First-principles data

crystal  space group  functional  energy of formation [eV per atom]
CsRb₃MnO₄  P1̄  PBE+U  -1.65